First-principles data

## monoclinic Ca8Mg8(AsO4)7(SeO4)F8 in C2
r2SCANh results
density: 3.81 g/cm³
energy above competing phases: 26 meV/atom

## Ta2GaB in P63/mmc, no spin
r²SCAN results
density: 12.39 g/cm³
cohesive energy: 6.74 eV/atom
states at Fermi level: 0.211 per eV per atom

## Ba3SrTa2O9 in P-3m1
r²SCAN results
density: 7.16 g/cm³
energy above competing phases: -18 meV/atom
cohesive energy: 6.57 eV/atom

## monoclinic Ca3NbV12O32 in C2/m
r2SCAN+U results
density: 3.53 g/cm³
energy above competing phases: 42 meV/atom
states at Fermi level: 0.11 per eV per atom

## Ti2NiSi2 in C2/m
r²SCAN results
density: 5.06 g/cm³
energy above competing phases: 32 meV/atom
cohesive energy: 5.48 eV/atom
states at Fermi level: 0.67 per eV per atom

## orthorhombic Fe2Co3Al in Cmmm
r²SCAN results
density: 7.66 g/cm³
energy above competing phases: 16 meV/atom
cohesive energy: 4.83 eV/atom
states at Fermi level: 0.17 per eV per atom

## CrSO4·3H2O in Cc
r2SCAN+U results
density: 2.41 g/cm³
energy above competing phases: 62 meV/atom

## orthorhombic Ti3SiO in Cmcm
r²SCAN results
density: 4.81 g/cm³
energy above competing phases: -15 meV/atom
cohesive energy: 5.91 eV/atom
states at Fermi level: 0.38 per eV per atom

## Sc5O2 in C2/c
LDA results
density: 3.91 g/cm³
energy above competing phases: 58 meV/atom
states at Fermi level: 1.11 per eV per atom

## tetragonal YAgBi2 in P4/nmm
vdW-DF-cx results
density: 10.04 g/cm³
energy above competing phases: -22 meV/atom
states at Fermi level: 0.28 per eV per atom

## Ga3AsTeSe2 in Cm
r2SCAN+rVV10 results
density: 5.34 g/cm³
energy above competing phases: 42 meV/atom
cohesive energy: 3.38 eV/atom

## monoclinic LuMoO4 in P2/c
r2SCAN+rVV10 results
density: 8.03 g/cm³
energy above competing phases: 11 meV/atom
cohesive energy: 6.61 eV/atom

## Hf2Zr8MnSb5 in I422
r²SCAN results
density: 8.38 g/cm³
energy above competing phases: 6 meV/atom
cohesive energy: 5.32 eV/atom
states at Fermi level: 0.68 per eV per atom

## AlB2-type ZrB2 in P6/mmm
LDA results
density: 6.32 g/cm³
energy above competing phases: -292 meV/atom
states at Fermi level: 0.09 per eV per atom
lab value: density = 6.11 g/cm³ (theoretical (fully dense))

## monoclinic silver tantalate in C2/m
r2SCAN+rVV10 results
density: 8.05 g/cm³
energy above competing phases: 25 meV/atom
cohesive energy: 6.23 eV/atom
lab value: AgTaO3 (perovskite type): density = 9.244 g/cm³ (X-ray cell volume)

## CaCu5-type YbNi5
r²SCAN results
density: 9.83 g/cm³
energy above competing phases: -10 meV/atom
cohesive energy: 4.42 eV/atom
states at Fermi level: 1.52 per eV per atom
lab value: density = 9.65 g/cm³ (CaCu5 type, X-ray density from lattice constants)

## cubic Fe5Co3 in Im-3m
OFR2 results
density: 8.50 g/cm³
states at Fermi level: 0.30 per eV per atom

## tetragonal Ag2ZnGeTe4 in I-42m
r²SCAN results
density: 5.86 g/cm³
energy above competing phases: 30 meV/atom
cohesive energy: 2.71 eV/atom

## Li24NiNb7O28 in P1
r²SCAN results
density: 3.75 g/cm³
energy above competing phases: 104 meV/atom
cohesive energy: 5.18 eV/atom

## rhombohedral titanium monoaluminide in R-3m
r²SCAN results
density: 3.70 g/cm³
cohesive energy: 4.34 eV/atom
states at Fermi level: 0.919 per eV per atom
lab value: TiAl (L1_0, P4/mmm): cohesive energy = 4.51 eV per atom; TiAl (P4/mmm): density = 3.8 g/cm³

## tetragonal strontium hexafluorophosphate in P-4m2
r2SCAN+rVV10 results
density: 3.07 g/cm³
energy above competing phases: 3 meV/atom
cohesive energy: 4.46 eV/atom

## orthorhombic Sc5As2Te in Pnma
r2SCAN+rVV10 results
density: 5.02 g/cm³
energy above competing phases: 89 meV/atom
cohesive energy: 4.83 eV/atom
states at Fermi level: 0.68 per eV per atom

## half-Heusler HfRhBi
r²SCAN results
density: 12.59 g/cm³
energy above competing phases: -98 meV/atom
cohesive energy: 5.45 eV/atom

## B2 RuGa in Pm-3m
r²SCAN results
density: 10.52 g/cm³
energy above competing phases: 5 meV/atom
cohesive energy: 4.89 eV/atom
states at Fermi level: 0.88 per eV per atom

## tetragonal Mg4HgSe5 in I-4m2
r2SCAN+rVV10 results
density: 4.33 g/cm³
energy above competing phases: 27 meV/atom
cohesive energy: 3.35 eV/atom

## monoclinic La7YCu16O32 in C2
HSE06 results
density: 6.48 g/cm³
energy above competing phases: 10 meV/atom

## orthorhombic MgZr8 in Cmcm
PBEsol results
density: 6.25 g/cm³
energy above competing phases: 38 meV/atom
states at Fermi level: 0.90 per eV per atom

## monoclinic La4Cu3Si in Pm
r²SCAN results
density: 6.41 g/cm³
energy above competing phases: 44 meV/atom
cohesive energy: 4.31 eV/atom
states at Fermi level: 0.83 per eV per atom

## Zr3VFe8 in P3m1
r²SCAN results
density: 7.38 g/cm³
energy above competing phases: 49 meV/atom
cohesive energy: 5.05 eV/atom
states at Fermi level: 0.78 per eV per atom

## monoclinic BiOsSb14Te24 in Cm
r2SCAN+rVV10 results
density: 6.65 g/cm³
energy above competing phases: 33 meV/atom
cohesive energy: 2.87 eV/atom
states at Fermi level: 0.23 per eV per atom

## monoclinic lanthanum(III) phosphate
r²SCAN results
density: 5.04 g/cm³
cohesive energy: 6.40 eV/atom
lab value: density = 5.08 g/cm³ (monazite, calculated from cell)

## trigonal LuCuS2 in P3m1
r²SCAN results
density: 6.49 g/cm³
energy above competing phases: -19 meV/atom
cohesive energy: 5.09 eV/atom